YNi2Si2 (space group I4/mmm)
functional: DFT-r2SCAN
D$_{calc}$: 5.89 g cm⁻³
signed distance to the hull of all other phases (positive above): -69 meV per atom
cohesive energy: 5.43 eV/atom
density of states at the Fermi level: 0.58 per eV per atom

As$_{2}$O$_{3}$ (arsenious oxide) (space group Cc)
functional: r²SCAN+rVV10
D$_{calc}$: 4.14 g cm⁻³
signed distance to the hull of all other phases (positive above): 8 meV per atom
cohesive energy: 4.22 eV/atom
measured: As2O3 (arsenolite, Fd-3m): density = 3.89 g/cm³ (molecular As2O3 form); As2O3 (arsenolite, Fd-3m): cohesive energy = 4.1007 eV per atom (0 K)

WSeBr$_{4}$ (space group I4)
functional: r²SCAN+rVV10
D$_{calc}$: 5.15 g cm⁻³
signed distance to the hull of all other phases (positive above): 29 meV per atom
cohesive energy: 3.33 eV/atom

PbBi2Po2Te2 (space group R-3m)
functional: optB86b-vdW
D$_{calc}$: 8.72 g cm⁻³
signed distance to the hull of all other phases (positive above): 21 meV per atom

lithium strontium silver antimonide LiSr$_{2}$AgSb$_{2}$ (space group Pmmn)
functional: DFT-r2SCAN
D$_{calc}$: 5.21 g cm⁻³
signed distance to the hull of all other phases (positive above): 3 meV per atom
cohesive energy: 3.19 eV/atom

SrMgPt intermetallic (space group Pnma)
functional: DFT-r2SCAN
D$_{calc}$: 7.07 g cm⁻³
signed distance to the hull of all other phases (positive above): -35 meV per atom
cohesive energy: 3.86 eV/atom
density of states at the Fermi level: 0.31 per eV per atom

CaPtN (space group Amm2)
functional: r²SCAN+rVV10
D$_{calc}$: 7.80 g cm⁻³
signed distance to the hull of all other phases (positive above): 107 meV per atom
cohesive energy: 5.13 eV/atom
density of states at the Fermi level: 0.31 per eV per atom

2H-tungsten(IV) selenide
functional: DFT-r2SCAN
D$_{calc}$: 8.69 g cm⁻³
signed distance to the hull of all other phases (positive above): -613 meV per atom
cohesive energy: 4.95 eV/atom
measured: density = 9.4 g/cm³ (2H), cohesive energy = 5.13 eV per atom (heats of formation)

sodium radium fluoride NaRaF$_{3}$ (space group I4/mcm)
functional: r²SCAN+rVV10
D$_{calc}$: 6.50 g cm⁻³
cohesive energy: 4.73 eV/atom

lithium cadmium indium sulfide LiCdInS$_{2}$ (space group P3m1)
functional: DFT-PBEsol
D$_{calc}$: 4.34 g cm⁻³

Mg2ZnGa2 (space group I4/mmm)
functional: DFT-r2SCAN
D$_{calc}$: 4.69 g cm⁻³
signed distance to the hull of all other phases (positive above): 136 meV per atom
cohesive energy: 2.14 eV/atom
density of states at the Fermi level: 0.32 per eV per atom

sodium magnesium phosphide NaMgP (space group P4/nmm)
functional: DFT-r2SCAN
D$_{calc}$: 2.04 g cm⁻³
signed distance to the hull of all other phases (positive above): -100 meV per atom
cohesive energy: 2.82 eV/atom

baddeleyite titanium(IV) oxide
functional: DFT-r2SCAN
D$_{calc}$: 4.57 g cm⁻³
signed distance to the hull of all other phases (positive above): 41 meV per atom
cohesive energy: 6.74 eV/atom
measured: density = 4.72 g/cm³ (akaogiite); TiO2 (phase not stated): cohesive energy = 435 kcal/mol

ZrNiSb (space group Pnma)
functional: DFT-r2SCAN
D$_{calc}$: 8.45 g cm⁻³
signed distance to the hull of all other phases (positive above): 42 meV per atom
cohesive energy: 4.98 eV/atom
density of states at the Fermi level: 0.48 per eV per atom

zirconium titanium arsenide ZrTi$_{3}$As$_{2}$ (space group P4/mmm)
functional: DFT-r2SCAN
D$_{calc}$: 6.31 g cm⁻³
signed distance to the hull of all other phases (positive above): 20 meV per atom
cohesive energy: 5.25 eV/atom
density of states at the Fermi level: 0.50 per eV per atom

lithium barium cadmium phosphide Li$_{3}$BaCd$_{2}$P$_{3}$ (space group P6$_{3}$/mmc)
functional: r²SCAN+rVV10
D$_{calc}$: 4.40 g cm⁻³
signed distance to the hull of all other phases (positive above): 27 meV per atom
cohesive energy: 3.01 eV/atom

Zn2Ga5Al (space group Pm)
functional: r²SCAN+rVV10
D$_{calc}$: 5.74 g cm⁻³
cohesive energy: 2.73 eV/atom
density of states at the Fermi level: 0.262 per eV per atom

Li$_{2}$BC (space group P$\bar{6}$m2)
functional: DFT-r2SCAN
D$_{calc}$: 1.51 g cm⁻³
signed distance to the hull of all other phases (positive above): 22 meV per atom
cohesive energy: 4.55 eV/atom
density of states at the Fermi level: 0.14 per eV per atom

cubic CsPbF3 (space group Pm-3m)
functional: r²SCAN+rVV10
D$_{calc}$: 5.96 g cm⁻³
signed distance to the hull of all other phases (positive above): 22 meV per atom
cohesive energy: 4.03 eV/atom
measured: density = 6 g/cm³

Sb$_{3}$AsO$_{2}$S$_{4}$ (space group P1)
functional: r²SCAN+D4
D$_{calc}$: 4.72 g cm⁻³
signed distance to the hull of all other phases (positive above): 36 meV per atom

CsLi2TlBr4 (space group P-4m2)
functional: DFT-r2SCAN
D$_{calc}$: 4.57 g cm⁻³
signed distance to the hull of all other phases (positive above): 28 meV per atom
cohesive energy: 3.00 eV/atom

(H$_{3}$O)NO$_{3}$ (oxonium nitrate) (space group R3)
functional: r²SCAN+D3
D$_{calc}$: 1.86 g cm⁻³
signed distance to the hull of all other phases (positive above): 9 meV per atom
measured: (H3O)NO3 (orthorhombic, Pna21): density = 1.816 g/cm³ (single crystal, 85 K, measured density)

hafnium titanium antimonide Hf$_{2}$TiSb (space group I$\bar{4}$), no spin
functional: DFT-r2SCAN
D$_{calc}$: 10.41 g cm⁻³
cohesive energy: 5.42 eV/atom
density of states at the Fermi level: 0.617 per eV per atom

ZrAl2 (space group Fd-3m)
functional: DFT-PBE
D$_{calc}$: 4.53 g cm⁻³
signed distance to the hull of all other phases (positive above): -33 meV per atom
cohesive energy: 4.89 eV/atom
density of states at the Fermi level: 0.27 per eV per atom
measured: ZrAl2 (P63/mmc): density = 4.561 g/cm³ (X-ray density)

calcium tin selenide CaSnSe$_{2}$ (space group R$\bar{3}$m)
functional: DFT-r2SCAN
D$_{calc}$: 4.84 g cm⁻³
signed distance to the hull of all other phases (positive above): 72 meV per atom
cohesive energy: 3.92 eV/atom

iron nickel phosphide FeNi$_{2}$P$_{2}$ (space group P$\bar{4}$m2)
functional: DFT-r2SCAN
D$_{calc}$: 6.66 g cm⁻³
signed distance to the hull of all other phases (positive above): 115 meV per atom
cohesive energy: 4.53 eV/atom
density of states at the Fermi level: 0.19 per eV per atom

Ba2Cd (space group I4/mcm)
functional: DFT-r2SCAN
D$_{calc}$: 4.48 g cm⁻³
cohesive energy: 1.92 eV/atom

sodium tin vanadium oxide NaSnVO$_{4}$ (space group Cmcm)
functional: r²SCAN+rVV10
D$_{calc}$: 4.10 g cm⁻³
signed distance to the hull of all other phases (positive above): 104 meV per atom
cohesive energy: 5.14 eV/atom

TiB2 (space group I41/amd)
functional: DFT-r2SCAN
D$_{calc}$: 4.55 g cm⁻³
signed distance to the hull of all other phases (positive above): 22 meV per atom
cohesive energy: 6.78 eV/atom
density of states at the Fermi level: 0.05 per eV per atom
measured: TiB2 (P6/mmm): density = 4.45 g/cm³ (ceramic), cohesive energy = 1860 kJ/mol

Na$_{2}$AlBS$_{4}$ (space group P2/c)
functional: r²SCAN+rVV10
D$_{calc}$: 2.31 g cm⁻³
signed distance to the hull of all other phases (positive above): 17 meV per atom
cohesive energy: 4.22 eV/atom

Li4Ti11B6O12 (space group P21/m)
functional: DFT-r2SCAN
D$_{calc}$: 4.60 g cm⁻³
signed distance to the hull of all other phases (positive above): 25 meV per atom
cohesive energy: 6.26 eV/atom
density of states at the Fermi level: 0.21 per eV per atom

RbVTeO6 (space group P1)
functional: DFT-r2SCAN
D$_{calc}$: 4.77 g cm⁻³
signed distance to the hull of all other phases (positive above): 17 meV per atom
cohesive energy: 4.61 eV/atom